First-principles data

Within SevenNet-l3i5 (machine-learned potential), TiNbMo3Al3 [Pmm2] (+4.5% shear strain between [100] and [001]) is found to have a total energy per atom referenced to zero strain of 7.417 meV/atom and a tangential stress of 3.295 GPa.

Ta2MnS2Se4 [P3m1, no. 156] was studied in PBEsol, where its calculated band gap equals 0.00 eV.

Within r²SCAN, V5Ru2Fe [I4/mmm, no. 139] ([001] axis strained uniaxially by +2%) is found to have an avg. transverse strain ε_T of -0.512 %.

Within r²SCAN, Ga5Al2As4P3 [R3m, no. 160] is found to have an enthalpy of formation of -0.53 eV per atom.